First-principles data

Formula	Symmetry	Case	Method	Remark	Result
Y6BaSi3B6O24F2	P3m1, #156	electrons	HSE06 + SOC	-	absolute Seebeck coefficient S(T = 300 K) at doping level N = 1e+21 cm⁻³ -14 μV/K
DyTlS2	R-3m, #166	electrons	HSE06	-	absolute Seebeck coefficient S(T = 300 K) at doping level N = 1e+18 cm⁻³ -594 μV/K; absolute Seebeck coefficient S(T = 300 K) at doping level N = 1e+19 cm⁻³ -396 μV/K; absolute Seebeck coefficient S(T = 300 K) at doping level N = 1e+20 cm⁻³ -204 μV/K; absolute Seebeck coefficient S(T = 300 K) at doping level N = 1e+21 cm⁻³ -58 μV/K
ScLiGeO4	Pnma, #62	electrons	HSE06 + SOC	-	absolute Seebeck coefficient S(T = 300 K) at doping level N = 1e+21 cm⁻³ -18 μV/K
AgLa3O6	P2/m, #10	holes	HSE06 + SOC	-	absolute Seebeck coefficient S(T = 300 K) at doping level N = 1e+18 cm⁻³ 638 μV/K; absolute Seebeck coefficient S(T = 300 K) at doping level N = 1e+19 cm⁻³ 440 μV/K; absolute Seebeck coefficient S(T = 300 K) at doping level N = 1e+20 cm⁻³ 247 μV/K; absolute Seebeck coefficient S(T = 300 K) at doping level N = 1e+21 cm⁻³ 103 μV/K
CuHfSiAs	P4/nmm, #129	holes	r2SCAN + SOC	The undoped crystal's own electrons and holes change the coefficient by 10 μV/K or more up to 10²¹ per cm³ at 300 K, up to 10²¹ at 600 K and up to 10²¹ at 900 K, and the second set's often at heavier doping and lower temperature too. Those values, of which some even have their sign reversed, hang on the overlap, and on giving electrons and holes the same relaxation time. r2SCAN can close a real gap	absolute Seebeck coefficient S(T = 300 K) at doping level N = 1e+18 cm⁻³ -5 μV/K
delta-BiB3O6	-	electrons	HSE06 + SOC	-	absolute Seebeck coefficient S(T = 300 K) at doping level N = 1e+18 cm⁻³ -603 μV/K; absolute Seebeck coefficient S(T = 300 K) at doping level N = 1e+19 cm⁻³ -405 μV/K; absolute Seebeck coefficient S(T = 300 K) at doping level N = 1e+20 cm⁻³ -208 μV/K; absolute Seebeck coefficient S(T = 300 K) at doping level N = 1e+21 cm⁻³ -52 μV/K
Sb2TeSe2	R-3m, #166	electrons	r2SCAN + SOC	The undoped crystal's own electrons and holes change the coefficient by 10 μV/K or more up to 10¹⁸ per cm³ at 600 K and up to 10¹⁹ at 900 K, and the second set's often at heavier doping and lower temperature too. Those values hang on the gap, and on giving electrons and holes the same relaxation time. r2SCAN usually makes a gap too narrow. HSE06 gives these bands a gap of 0.50 eV	absolute Seebeck coefficient S(T = 300 K) at doping level N = 1e+19 cm⁻³ -212 μV/K; absolute Seebeck coefficient S(T = 300 K) at doping level N = 1e+20 cm⁻³ -90 μV/K
Hg4MgS5	I-4m2, #119	holes	HSE06 + SOC	-	absolute Seebeck coefficient S(T = 300 K) at doping level N = 1e+18 cm⁻³ 561 μV/K; absolute Seebeck coefficient S(T = 300 K) at doping level N = 1e+19 cm⁻³ 364 μV/K; absolute Seebeck coefficient S(T = 300 K) at doping level N = 1e+20 cm⁻³ 179 μV/K; absolute Seebeck coefficient S(T = 300 K) at doping level N = 1e+21 cm⁻³ 45 μV/K
CaScO5As	C2/c, #15	holes	HSE06 + SOC	-	absolute Seebeck coefficient S(T = 300 K) at doping level N = 1e+18 cm⁻³ 722 μV/K; absolute Seebeck coefficient S(T = 300 K) at doping level N = 1e+19 cm⁻³ 523 μV/K; absolute Seebeck coefficient S(T = 300 K) at doping level N = 1e+20 cm⁻³ 329 μV/K; absolute Seebeck coefficient S(T = 300 K) at doping level N = 1e+21 cm⁻³ 147 μV/K
Sn3Ca2O8	C2/m, #12	holes	HSE06 + SOC	The holes are so heavy that they may hop rather than move in bands, which the calculation assumes	absolute Seebeck coefficient S(T = 300 K) at doping level N = 1e+18 cm⁻³ 786 μV/K; absolute Seebeck coefficient S(T = 300 K) at doping level N = 1e+19 cm⁻³ 587 μV/K; absolute Seebeck coefficient S(T = 300 K) at doping level N = 1e+20 cm⁻³ 389 μV/K; absolute Seebeck coefficient S(T = 300 K) at doping level N = 1e+21 cm⁻³ 191 μV/K
ZnS	P3m1, #156	holes	HSE06 + SOC	-	absolute Seebeck coefficient S(T = 300 K) at doping level N = 1e+18 cm⁻³ 542 μV/K; absolute Seebeck coefficient S(T = 300 K) at doping level N = 1e+19 cm⁻³ 348 μV/K; absolute Seebeck coefficient S(T = 300 K) at doping level N = 1e+21 cm⁻³ 60 μV/K
K2SnCl6	P21/c	electrons	r2SCAN + SOC	-	absolute Seebeck coefficient S(T = 300 K) at doping level N = 1e+21 cm⁻³ -22 μV/K
SeO2	P4_2/mbc, #135	electrons	HSE06 + SOC	-	absolute Seebeck coefficient S(T = 300 K) at doping level N = 1e+18 cm⁻³ -544 μV/K; absolute Seebeck coefficient S(T = 300 K) at doping level N = 1e+19 cm⁻³ -348 μV/K; absolute Seebeck coefficient S(T = 300 K) at doping level N = 1e+20 cm⁻³ -170 μV/K; absolute Seebeck coefficient S(T = 300 K) at doping level N = 1e+21 cm⁻³ -49 μV/K
AlAuSe2	P4_2/m, #84	electrons	HSE06 + SOC	-	absolute Seebeck coefficient S(T = 300 K) at doping level N = 1e+18 cm⁻³ -556 μV/K; absolute Seebeck coefficient S(T = 300 K) at doping level N = 1e+19 cm⁻³ -360 μV/K; absolute Seebeck coefficient S(T = 300 K) at doping level N = 1e+20 cm⁻³ -179 μV/K; absolute Seebeck coefficient S(T = 300 K) at doping level N = 1e+21 cm⁻³ -60 μV/K
HgNaCl3	Pnma, #62	electrons	r2SCAN + SOC	-	absolute Seebeck coefficient S(T = 300 K) at doping level N = 1e+21 cm⁻³ -19 μV/K
La2Cu2O2TeSe	P4mm	electrons	HSE06 + SOC	-	absolute Seebeck coefficient S(T = 300 K) at doping level N = 1e+18 cm⁻³ -433 μV/K; absolute Seebeck coefficient S(T = 300 K) at doping level N = 1e+19 cm⁻³ -250 μV/K; absolute Seebeck coefficient S(T = 300 K) at doping level N = 1e+20 cm⁻³ -115 μV/K; absolute Seebeck coefficient S(T = 300 K) at doping level N = 1e+21 cm⁻³ -53 μV/K